{"formula": "orthorhombic ZrPtNiSi2", "sg": "#22", "xc": "DFT (r2SCAN)", "calculated energy gap [eV]": 0.00}
{"formula": "NbC", "sg": "F-43m", "expt.": "NbC (Fm-3m): formation enthalpy -138.9 kJ/mol (298 K)", "xc": "DFT (PBE)", "formation energy [eV/atom]": -0.05}
{"formula": "RuPtAl2", "sg": "Fm-3m", "case": "Cu substituting for Pt, 1 in 8", "xc": "DFT (r2SCAN)", "lattice parameter along the a axis [Å]": 5.998, "average of the 8 shortest interatomic distances from the doping site [Å]": 2.557, "volume change per atom [%]": -0.462}
{"formula": "zinc-blende BeS", "sg": "#216", "case": "(110) slab, 10.3-Å-thick slab", "xc": "DFT (PBEsol)", "remark": "doubtful: it includes the strain energy of another functional's geometry", "γ_surf [J m⁻²]": 0.76}
{"formula": "trigonal CdGeI6", "sg": "#149", "case": "free-standing 2D crystal, 3 layers thick", "xc": "r²SCAN+D3(BJ)", "electron affinity [eV]": 6.05}
{"formula": "rhombohedral Li2HfMoO6", "sg": "#146", "case": "Nb-on-Mo substitution (Nb_Mo), 1/4 substitution", "xc": "DFT (r2SCAN)", "remark": "doubtful: it includes the strain energy of another functional's geometry", "energy of substitution [eV]": 0.28}
{"formula": "ThCu2Si2", "sg": "I4/mmm", "case": "(100) surface, 6.1 Å film", "xc": "DFT (r2SCAN)", "γ_surf [J m⁻²]": 1.74}
{"formula": "monoclinic AlBNAs", "sg": "#8", "case": "(010) slab, 3.9-Å-thick slab", "xc": "DFT (PBEsol)", "γ_surf [J m⁻²]": 1.65}